Calculated properties

- GeSiV2Zr2 [I4mm, #107]: LDA mean density of states in a window of roughly ±0.2 eV centred on EF 0.599 states/eV per atom
- NbSn2S6 (niobium tin sulfide) [R-3, #148]: r²SCAN+D3(BJ) mean density of states in a window of roughly ±0.2 eV centred on EF 0.253 states/eV per atom